## Na3LiH4 (#221)
PET-MAD-S 1.6+D3(BJ) (machine-learned potential) results
remark: doubtful: the cell and its end members may not have kept one structure
energy of mixing ΔE_mix (reference states: NaH and LiH, both in space group Fm-3m): 42.99 meV/atom